Computed values

compound, symmetry, functional, result
Bi6In2Sr5, No. 55, r²SCAN+rVV10, elastic constant (C44) 21.8 GPa; elastic constant (C55) 21.8 GPa; elastic constant (C66) 21.6 GPa
FrMgFeF6, Imma, r²SCAN+U, net magnetic moment 0.00 μB/atom
ordered AgTe0.5S0.5, No. 5, r²SCAN, resistivity times mean free path along worst axis 49.4 ×10⁻¹⁶ Ω m²
CHf2Zn, No. 160, r²SCAN, plasma frequency 3.98 eV; rms Fermi velocity 3.79 ×10⁵ m/s; resistivity times mean free path 13.6 ×10⁻¹⁶ Ω m²; lowest plasma frequency 2.56 eV; highest plasma frequency 4.52 eV; resistivity times mean free path along best axis 11.2 ×10⁻¹⁶ Ω m²